- orthorhombic thorium tungsten nitride (Th₃WN₆) (space group Cmc2₁, #36): TASK theoretical offset of the lowest direct gap above the band gap from the TASK meta-GGA 0.14 eV
- SrNb2O4 (space group Pbcm): TASK theoretical offset of the lowest direct gap above the band gap from the TASK meta-GGA 0.05 eV
- tetragonal ordered Mg₀.₄Cd₀.₆Se (space group I-4m2, #119): TASK theoretical offset of the lowest direct gap above the band gap from the TASK meta-GGA 0.00 eV
- Ca3GaN3 (space group P63/m): TASK theoretical offset of the lowest direct gap above the band gap from the TASK meta-GGA 0.22 eV
- rhombohedral zinc indium tin oxide (ZnIn₂SnO₆) (space group R3, #146): TASK theoretical offset of the lowest direct gap above the band gap from the TASK meta-GGA 0.06 eV
- rhombohedral strontium tin sulfide (SrSn₃S₄) (space group R3m, #160): TASK theoretical offset of the lowest direct gap above the band gap from the TASK meta-GGA 0.04 eV
- In3AlN4 (space group Cm): TASK theoretical offset of the lowest direct gap above the band gap from the TASK meta-GGA 0.00 eV
- tetragonal magnesium arsenide (MgAs₂) (space group I4₁22, #98): TASK theoretical offset of the lowest direct gap above the band gap from the TASK meta-GGA 0.00 eV
- Ge3N4 (space group P31c): TASK theoretical offset of the lowest direct gap above the band gap from the TASK meta-GGA 0.05 eV
- monoclinic rubidium tungsten oxide (Rb₂W₂O₇) (space group P2₁/c, #14): TASK theoretical offset of the lowest direct gap above the band gap from the TASK meta-GGA 0.52 eV
- monoclinic Cd₃PCl₃ (space group Pm, #6): TASK theoretical offset of the lowest direct gap above the band gap from the TASK meta-GGA 0.00 eV
- monoclinic Ag₂TeO₃ (space group P2₁/c, #14): TASK theoretical offset of the lowest direct gap above the band gap from the TASK meta-GGA 0.17 eV
- trigonal magnesium beryllium nitride (MgBe₂N₂) (space group P-3m1, #164): TASK theoretical offset of the lowest direct gap above the band gap from the TASK meta-GGA 1.36 eV
- monoclinic lithium barium phosphide (Li₃BaP₂) (space group C2/m, #12): TASK theoretical offset of the lowest direct gap above the band gap from the TASK meta-GGA 0.28 eV
- Mg3Hg2Se5 (space group I-4m2): TASK theoretical offset of the lowest direct gap above the band gap from the TASK meta-GGA 0.00 eV
- orthorhombic Cd₂MgSe₂S (space group Cmc2₁, #36): TASK theoretical offset of the lowest direct gap above the band gap from the TASK meta-GGA 0.00 eV
- monoclinic Be₂Ge₂As₃P (space group C2, #5): TASK theoretical offset of the lowest direct gap above the band gap from the TASK meta-GGA 0.51 eV
- beta-Ga₂O₃ (space group C2/m, #12): TASK theoretical offset of the lowest direct gap above the band gap from the TASK meta-GGA 0.04 eV
- MgCdTe2 (space group P-4m2): TASK theoretical offset of the lowest direct gap above the band gap from the TASK meta-GGA 0.00 eV
- tetragonal cesium copper oxide (CsCuO) (space group I4/mmm, #139): TASK theoretical offset of the lowest direct gap above the band gap from the TASK meta-GGA 0.00 eV
- tetragonal In₃CuP₂Te₂ (space group P-4m2, #115): TASK theoretical offset of the lowest direct gap above the band gap from the TASK meta-GGA 0.00 eV
- ZrGe4O10 (space group P-1): TASK theoretical offset of the lowest direct gap above the band gap from the TASK meta-GGA 0.00 eV
- rhombohedral barium niobium tungsten oxide (Ba₄Nb₂WO₁₂) (space group R3m, #160): TASK theoretical offset of the lowest direct gap above the band gap from the TASK meta-GGA 0.00 eV
- CsGeTaS5 (space group P-1): TASK theoretical offset of the lowest direct gap above the band gap from the TASK meta-GGA 0.00 eV